DFT results

zinc-blende AsGa [F-43m], B–Cu defect pair (B_{Ga}–Cu_{Ga}), defect charge of 0
functional: r²SCAN
remark: the ground state's spin is unsure
net Bader charge of one gallium atom located 5.9 Å from the centre of the defect: 0.66 e

hydroxylated α-cristobalite SiO2(101) (single silanols, 4.9 OH/nm²), band of the antisymmetric Mo-Cl stretch of Cl bonded to Mo (the higher in wavenumber of 2 such; one mode per cell) at the reacting site before the step O-MoCl4* + AlMe3 → O-MoMeCl3* + AlMe2Cl (earlier: MoCl5 binds at O-H and loses Cl as HCl), lateral cell size 1.6 nm²
functional: PBEsol
bond length averaged over the stretching bonds: 2.236 angstrom

otherwise clean InAs(110) surface, reaction Al(CH3)2* → AlCH3* + CH3* (decomposition of an adsorbed fragment; the group's CH3 moves to a surface In atom that is bonded to its site, and its Al atom bonds to a surface As atom that is two bonds from its site) at two bonded surface atoms (In-CH3 and As-Al(CH3)2), 1.57 nm² slab cell
functional: r2SCAN+rVV10
remark: not checked against measurements; the surface rearranged as it relaxed
Δ_rE: 0.49 eV
reaction energy for forming the product at the most favorable site found: 0.14 eV

an extra Co atom in amorphous HfAl2O5, charge +2, Fermi level at mid-gap, mean over cells' lowest sites
functional: DD-PBE0 on r2SCAN geometries
remark: not checked against measurements; a learned potential made the glass
E_sol vs. isolated Co atom: -4.18 eV

amorphous In-Ga oxide (In:Ga = 3:1), Ga atom (bonded to 4 O; 3.20 Å from the defect) at two interstitial H from a split H2 (charge 0; as one H on metal and a hydroxyl; the metals nearest to either H are In at 1.9 Å, In at 2.4 Å, Ga at 2.4 Å, In at 2.5 Å and In at 2.9 Å)
functional: r²SCAN
remark: such values missed their lab check; a learned potential made the glass
⁷¹Ga QCC (C_Q): 11.9 MHz
asymmetry parameter of the nuclear quadrupole interaction: 0.89

adsorbate-free buckled-dimer Si(100)-p(2×2) surface, one impact of a neutral 25 eV Xe atom, impact along the surface normal, target point offset 0.1 Å from the highest Si, lateral distances 0.10 Å to top Si and 1.82 Å to subsurface Si (1.4 Å deep), substrate temperature 0 K
functional: RPBE molecular dynamics
remark: not checked against measurements; one trajectory, not a mean
post-relaxation number of broken bonds between the remaining slab atoms: 6
newly formed bond count in the slab among the atoms that remain, after relaxation: 11

hydroxylated anatase TiO2(001), with 4.7 terminal OH per nm², O atom (bonded to P, and to Ti of the surface) of intact adsorbed BuPO3H2, coverage 0.78 per nm²
functional: HSE06 ΔSCF on r2SCAN+rVV10 geometries
remark: its lab check passed, but had no case like this; the real surface's full reconstruction is left out
O 1s binding energy (referenced to the vacuum level of the adsorbate-free surface, calibrated to one measured line): 537.06 eV
O 1s chemical shift referenced to the substrate's own O 1s line: 1.31 eV

P on In's site near the interface of Al2O3 on In-terminated InP(001), 0.9 Å into the InP from interface 1, the upper cation-terminated (001) face of InP against Al2O3, at a site bonded to 2 O + 2 P
functional: HSE06
remark: one site in one model; this method missed its lab check
isotropic hyperfine constant a_iso for P-31 on the atom carrying the most spin, charge state -1: 1177.2 MHz